First-principles data

Ti2PdZn (P4/mmm) by SCAN -> DOS within ~0.2 eV of EF 0.955 states/eV per atom, mean Fermi speed 2.971 10⁵ m/s